Calculations on Sb replacing Ge (Sb$_{Ge}$) (9-fold site) in Sr$_5$Ge$_3$ [No. 140] (substituted fraction x = 1/12) with rev-vdW-DF2 (remark: doubtful: it includes the strain energy of another functional's geometry) yield a substitution energy of -0.86 eV.
With r2SCAN meta-GGA, we obtain for Au substituting for Rh in Zr6RhSn [Pm-3] (1 in 4) a density of states within about 0.4 eV of the Fermi level of 1.014 states/eV per atom.